formula & space group & case & method & result \\
\hline
Cd2SSe & P3m1 & -2.4% biaxial strain in the (0001) plane & DFT-PBE & lowest optical-branch frequency at the BZ center (negative for an imaginary mode) 38.00 1/cm \\
Ta2NbN3 & R32 & - & SevenNet-l3i5 (machine-learned potential) & lowest optical-branch frequency at the BZ center (negative for an imaginary mode) 152.4 1/cm \\
Cd5HgZn2Se8 & P3m1 & - & Stillinger-Weber (force field) & lowest optical-branch frequency at the BZ center (negative for an imaginary mode) 22.39 1/cm \\
TaNbCN & P31m & - & PET-OMAD-S (machine-learned potential) & lowest optical-branch frequency at the BZ center (negative for an imaginary mode) 148.3 1/cm \\
Sn2SiGeO8 & Cmmm & - & SevenNet-0 (machine-learned potential) & lowest optical-branch frequency at the BZ center (negative for an imaginary mode) 117.7 1/cm \\
In3GaAl2N6 & Cm & - & MACE-MPA-0 (machine-learned potential) & lowest optical-branch frequency at the BZ center (negative for an imaginary mode) 78.60 1/cm \\
hexagonal CdTe & P6_3mc & +0.5% uniaxial strain along [1-100] & Stillinger-Weber (force field) & lowest optical-branch frequency at the BZ center (negative for an imaginary mode) 47.48 1/cm \\
Nb4W2C3 & C2/m & - & PET-OMAD-S (machine-learned potential) & lowest optical-branch frequency at the BZ center (negative for an imaginary mode) 82.59 1/cm \\
ordered In0.5Ga0.5Te & - & isolated sheet & PBEsol+D3 & lowest optical-branch frequency at the BZ center (negative for an imaginary mode) 36.11 1/cm \\
BaSnS2 & R-3m & on the lattice of PbSnS2 & DFT-PBEsol & lowest optical-branch frequency at the BZ center (negative for an imaginary mode) 72.79 1/cm \\
Rb2PtC2 & P-3m1 & on the lattice of Cs2PtC2 & DFT (LDA) & lowest optical-branch frequency at the BZ center (negative for an imaginary mode) 37.34 1/cm \\
Ba2ZrSnO6 & P4/mmm & - & SevenNet-l3i5 (machine-learned potential) & lowest optical-branch frequency at the BZ center (negative for an imaginary mode) 79.26 1/cm \\
ordered GaP0.5As0.5 & P-4m2 & -0.5% biaxial strain in the (100) plane & DFT (r2SCAN) & lowest optical-branch frequency at the BZ center (negative for an imaginary mode) 75.01 1/cm; mean high-frequency relative permittivity 10.28; direction-averaged n(0) 3.206 \\
MnP-type PtSi & - & -2% biaxial strain in the (001) plane & DFT-PBEsol & lowest optical-branch frequency at the BZ center (negative for an imaginary mode) 31.46 1/cm \\
ZnSnPAs & P3m1 & - & DFT-PBEsol & lowest optical-branch frequency at the BZ center (negative for an imaginary mode) 49.79 1/cm \\
SnPtS4 & P3m1 & - & PBE+D3(BJ) & lowest optical-branch frequency at the BZ center (negative for an imaginary mode) 29.66 1/cm; mean high-frequency relative permittivity 10.83; direction-averaged n(0) 3.291 \\
ordered Ge0.75Si0.25 & P6_3mc & - & GFN1-xTB (tight binding) & lowest optical-branch frequency at the BZ center (negative for an imaginary mode) 44.59 1/cm \\
LuSi2 & P6/mmm & +0.5% biaxial strain in the (0001) plane & MACE-MPA-0 (machine-learned potential) & lowest optical-branch frequency at the BZ center (negative for an imaginary mode) 139.9 1/cm \\
BaLi2 & P6/mmm & - & PET-OMat-S (machine-learned potential) & lowest optical-branch frequency at the BZ center (negative for an imaginary mode) 158.2 1/cm \\
ordered In0.5Ga0.5N & P3m1 & - & SevenNet-l3i5 (machine-learned potential) & lowest optical-branch frequency at the BZ center (negative for an imaginary mode) 108.9 1/cm \\
MgHg2ZnO4 & Pmmm & - & MACE-MPA-0 (machine-learned potential) & lowest optical-branch frequency at the BZ center (negative for an imaginary mode) -191.6 1/cm \\
Al3P2As & Cc & - & DFT-PBEsol & lowest optical-branch frequency at the BZ center (negative for an imaginary mode) 85.19 1/cm \\
IrIn6Sn2O8 & Fm-3m & - & SevenNet-0 (machine-learned potential) & lowest optical-branch frequency at the BZ center (negative for an imaginary mode) 56.48 1/cm \\
cubic perovskite SrNbO3 & - & -1.5% uniaxial strain along [110], other dimensions held & DFT (LDA) & lowest optical-branch frequency at the BZ center (negative for an imaginary mode) 105.2 1/cm \\